Computed values

HSE06-D3(BJ)//r²SCAN+rVV10 run on amorphous SiO2 with 4.1 OH per nm², reaction Mo(CO)6 → Mo(CO)5* + CO, 1.45 nm² cell (remark: r2SCAN+rVV10 missed its lab check on barriers; one patch of a glass that a learned potential made; the slab has a lower form) finished: barrier height measured from the adsorbed state = 1.14 eV, ΔE‡ relative to the separated reactants = 0.25 eV
HSE06-D3(BJ)//r²SCAN+rVV10 run on H-terminated Si(001)-(2×1), reaction H* + H* → H2(g) (recombinative desorption) at neighbouring atoms of two dimers in one row (Si-H and Si-H), 2.36 nm² cell (remark: r2SCAN+rVV10 missed its lab check on barriers) finished: forward activation energy = 2.31 eV, E_b,rev referenced to the adsorbed products = 0.06 eV, overall reaction barrier, maximum energy rise from any state to a subsequent state, including product desorption = 2.33 eV